Simulation summary

DFT (r2SCAN) gives Sc3TiAl8 (R3m) a d ln M/d ln V of 17.5 and a bulk modulus under hydrostatic loading of 98.3 GPa.
r²SCAN+rVV10 predicts that Cr3GaTe6 (P3m1) has a d ln M/d ln V of 0.58 and a bulk modulus under hydrostatic loading of 46.0 GPa.